Calculated properties

SiClCH3* → CH3* + SiCl* on TiSi(210) (Si-term., b < c < a) was studied in rev-vdW-DF2, where its C-Si distance in the transition state (breaking bond) equals 3.09 Å, its magnitude of the transition state's imaginary frequency (rigid slab) equals 99 cm-1, its net Bader charge on the adsorbate in the transition state equals -0.79 e and its zero-point correction to the forward barrier equals -0.09 eV. Within r²SCAN-D4/SMD//B3LYP-D4 with 12 explicit outer waters, [Pd(NH$_{3}$)(H$_{2}$O)$_{3}$]²⁺(aq) + NH$_{3}$(aq) ⇌ [Pd(NH$_{3}$)$_{2}$(H$_{2}$O)$_{2}$]²⁺(aq) + H$_{2}$O (remark: the same calculation in ωB97M-V/SMD missed its lab check; the method's mean absolute error on like measurements is 1.9 log units) is found to have a log10 of the binding constant at 25 °C of 9.0. interstitial Li in densified vitreous SiO$_{2}$ (total charge +1, sample mean over the set of cells) was studied in DFT (r2SCAN) (remark: the glass is a bond-switching model), where its Bader charge of Li (at the transition state of migration) equals 0.92 e, its net spin moment (at the transition state of migration) equals 0 μB, its distance from Li to its nearest atom (at the transition state of migration) equals 1.85 Å and its strain energy of the glass (at the transition state of migration) equals 0.58 eV. An O atom (bonded to 2 In and 1 Zn; 3.24 Å from the defect) at an O vacancy holding one H (charge -1; as H on metal; the missing O was bonded to 2 In and 1 Ga; nearest metals In at 1.9 Å, In at 2.5 Å, Ga at 3.1 Å, Ga at 3.7 Å and Ga at 3.8 Å) in amorphous InGaZnO$_{4}$ (a-InGaZnO$_{4}$) was studied in DFT (r2SCAN) (remark: not checked against measurements; a learned potential made the glass; it may ionize in a larger cell; metals trap two of the electrons, and in HSE06 such forms are almost never as stable as charge +1; without the cell's charged background, about 0.2 eV higher per unit of positive charge; with the core hole its sign may differ), where its initial-state O 1s binding-energy shift (relative to its element's mean in the defect-free film) equals -0.69 eV and its initial-state O 1s binding-energy shift (relative to the same atom without the defect) equals -0.07 eV. The reaction Si-O + HF → Si-F + H-O of one molecule with one Si-O bond in non-crystalline SiO$_{2}$ (transition state for attack on a representative 1.62 Å Si–O bond, attacked Si coordinated by 4 O, leaving O by 2 Si at 128° to that bond) was studied in r²SCAN+rVV10 (remark: a learned potential made the glass), where its Bader charge of the attacked Si equals 3.27 e, its Bader charge of the leaving O equals -1.57 e, its Bader charge of the molecule's F equals -0.80 e and its Bader charge of the transferred H equals 0.69 e. the elementary step SiHF$_{2}$* → SiHF* + F* on the Ru/Si-terminated (110) surface of RuSi in the CsCl structure type was studied in RPBE//rev-vdW-DF2 (remark: not checked against measurements), where its reaction energy (each species adsorbed separately) equals 0.90 eV. Within r²SCAN+rVV10//rev-vdW-DF2, splitting of chemisorbed SiBr$_{2}$I into adsorbed SiBrI and a bromine adatom on Si-terminated WSi$_{2}$(112) with the tetragonal structure (remark: not checked against measurements) is found to have a reaction energy (each species adsorbed separately) of -0.60 eV. Within DFT (r2SCAN), a vacancy on the O sublattice neighboring Si incorporated on the Hf sublattice in monoclinic hafnia (P2$_{1}$/c, #14) (charge -2, on the O site with 3 Hf at 2.04 to 2.14 Å, atom: O with 1 Si at 1.76 Å and 2 Hf at 2.05 to 2.17 Å, 1.8 Å from the defect) is found to have a Bader charge of O (ground state) of -1.47 e and a change in the Bader charge of O (from the perfect crystal) of -0.18 e. a free-standing (-111) film of 6 cation layers cut from monoclinic (P21/c) HfO2 (bare, doped with 2 La for Hf and 1 O vacancy per 44 Å² cell, dopants in the second cation layer) was studied in r²SCAN+rVV10 (remark: not checked against measurements), where its mean effective coordination number of La equals 7.3, its mean bond length of La equals 2.447 Å, its mean Bader charge of La equals 2.12 e, its shortest distance from La to La equals 3.33 Å, its shortest distance from La to O vacancy equals 4.10 Å and its mean change in the bond vectors far from the dopants equals 0.09 Å. a regular Si-Si bond with added 2 H near the interface of SiO2 on Si(001) (model 2) (at a depth of 1.9 Å in the Si from interface 1) was studied in hybrid DFT (HSE06) (remark: one site in one model; the defect moves or rebonds away from this site), where its net spin moment (charge state 0) equals 0.00 μB. Within LAK on r²SCAN+rVV10 geometries, 2H-WS2 (P63/mmc) with Cl on 1.56% of the S sites (5.7×10²⁰ cm⁻³) (bulk layered crystal, periodic array of neutral dopants, at the undoped r2SCAN+rVV10 lattice, no spin-orbit coupling) (remark: not checked against measurements; its carriers are neither clearly free nor bound) is found to have an energy of the conduction valley at 0.25 of the way from K to H relative to the band edge (undoped host) of 0.163 eV. Within PBEsol + Boltzmann transport with a constant mean free path, Ni3N (P6322) (r2SCAN structure) (remark: the same calculation in r2SCAN missed its lab check; so anisotropic that a polycrystal's value can lie far from the mean) is found to have an ordinary weak-field Hall coefficient at 295 K (negative if electron-like) (field along a) of 1.91 ×10⁻¹⁰ m³/C, an ordinary weak-field Hall coefficient at 295 K (negative if electron-like) (field along c) of 4.14 ×10⁻¹⁰ m³/C and an ordinary weak-field Hall coefficient at 295 K (negative if electron-like) (averaged over directions) of 2.65 ×10⁻¹⁰ m³/C. P on Cu's site at the 1/2⟨110⟩ edge dislocation in copper (Fm$\bar{3}$m, #225) (b = 1/2⟨110⟩, line direction ⟨112⟩, slip plane (111), defect spacing of 8.7 Å along the line) was studied in RPBE on PBEsol geometries (remark: the same calculation in r2SCAN missed its lab check), where its binding energy to the dislocation (positive if they attract) equals 0.25 eV. the Na–Kr pair (neutral atoms, isolated) (lowest state found, E(AB) − E(A) − E(B)) was studied in scalar-relativistic Hartree-Fock (remark: not checked against measurements), where its interaction energy (0.2 Å apart) equals 7624.0 eV, its interaction energy (0.25 Å apart) equals 4802.5 eV, its interaction energy (0.3 Å apart) equals 3151.6 eV, its interaction energy (0.35 Å apart) equals 2145.2 eV, its interaction energy (0.4 Å apart) equals 1515.1 eV and its interaction energy (0.45 Å apart) equals 1108.7 eV. Within PBEsol on r²SCAN+rVV10 geometries, a free-standing (110)-cut membrane of rutile-structured GeO$_{2}$ (P42/mnm) comprising 2 cationic layers (pristine surface) (remark: not checked against measurements) is found to have a surface energy (mean of both faces) of 0.81 J/m², an energy relative to the bulk rutile (P42/mnm) phase of 453.1 meV per cation and a magnitude of the difference between its faces' vacuum levels of 0.00 eV. A native O interstitial neighboring interstitial H in alpha-aluminum oxide (R$\bar{3}$c, #167) (charge 0, spin 1/2, about C1 symmetry, nucleus: O with 4 Al at 1.83 to 2.04 Å, 3.81 Å from the atom with the most spin) was studied in hybrid DFT (HSE06) (remark: this charge is never the stable one), where its isotropic ¹⁷O hyperfine coupling a equals -12.6 MHz, its axial ¹⁷O hyperfine coupling b (A∥ = a + 2b) equals -4.26 MHz, its quadrupole coupling eQVzz/h of ¹⁷O equals 2.54 MHz, its field-gradient asymmetry η equals 0.61, its net spin on the atom (in its Voronoi cell) equals 0.022 electrons and its net s spin on the atom (in its PAW sphere) equals 0.002 electrons.